DFT results

| Compound | Theory | Remark | Result |
|---|---|---|---|
| monoclinic Al₂O₃ (100) with a Cu₂ZnSnSe₄ (100) overlayer | r2SCAN+rVV10 with HSE06 band edges | - | band offset VBM(Cu₂ZnSnSe₄) − VBM(Al₂O₃) 1.74 eV; band offset CBM(Cu₂ZnSnSe₄) − CBM(Al₂O₃) -4.13 eV |
| LuNbO₄ (010) with a ferroelectric orthorhombic ZrO₂ (100) overlayer | r2SCAN+rVV10 with HSE06 band edges | - | band offset VBM(ZrO₂) − VBM(LuNbO₄) 0.31 eV; band offset CBM(ZrO₂) − CBM(LuNbO₄) 0.61 eV |
| P63/mmc Pt2Si3(10-10) on I4/mmm Pt2Si(100) | r2SCAN+rVV10 | - | W_sep 2.50 J m-2; minimum atom–atom distance between film and substrate 2.31 Å; Φ(Pt₂Si₃) − Φ(Pt₂Si) -0.35 eV |
| Pna21 CdP2(110) on I-42d CuGaS2(101) | r2SCAN+rVV10 | - | W_sep 1.08 J m-2; minimum atom–atom distance between film and substrate 2.27 Å; interfacial dipole energy -0.51 eV |
| interface between crystalline V₃YN₄ and amorphous Al₂O₃, with 7 interfacial O atoms per nm² | r2SCAN meta-GGA | a learned potential made the glass; this method failed its lab check | effective gate work function φm,eff 5.523 eV |
| Ta (110) deposited on Sr₂TiO₄ (001) | r2SCAN+rVV10 | - | equilibrium interface separation deq 2.31 Å |
| LaN (100) covered by TiTe₂ (0001) | r2SCAN+rVV10 | this method failed a lab check: work of separation | W_sep 0.68 J m-2 |
| HfSe₂ (0001) covered by In₂Si₂O₇ (110) | r2SCAN+rVV10 | - | W_sep 0.36 J m-2; minimum atom–atom distance between film and substrate 2.96 Å; interfacial dipole energy 0.70 eV |